melt-quenched amorphous InGaZnO4 (quench rate 270 K/ps), O atom (of those within 4 Å) whose 1s level changes most at interstitial H (charge -1); DFT-r2SCAN (remark: such values missed their lab check; a learned potential made the glass; some sites aren't minima in HSE06; some sites include a lasting rearrangement of the glass; most sites probably have a lower form); size of the quadrupole coupling C_Q of ¹⁷O (mean over the 3 sites where it's bonded to 1 In and 2 Ga) 5.37 MHz; size of the quadrupole coupling C_Q of ¹⁷O (mean over the 4 sites where it's bonded to 1 In, 1 Ga and 1 Zn) 5.67 MHz; size of the quadrupole coupling C_Q of ¹⁷O (mean over the 4 sites where it's bonded to 1 In, 1 Ga and 2 Zn) 2.68 MHz